Sb4 Se1 Te2 (space group P-3m1) | HSE06 (remark: without spin-orbit coupling) | computed band gap 0.0 eV